DFT results

derived from HSE06, and from a hydrogen-like model (on r²SCAN's band mass), and from the study of a defect (r²SCAN, against HSE06's band edges) run on monoclinic LiCu2Cd4Ga3Se10 [#5], In_Cd finished: ionised-donor formation energy ΔEf at the CB minimum = 0.12 eV
r2SCAN run on trigonal BaLa2GeS2 [#164] finished: calculated energy gap = 0.00 eV
r2SCAN run on As2O3 [Pna21] finished: net magnetization = 0.00 Bohr magnetons per atom
r2SCAN run on hexagonal Ca7GdOF15 [#187] finished: density = 4.28 g cm⁻³, energy above the convex hull of competing phases = 236 meV atom⁻¹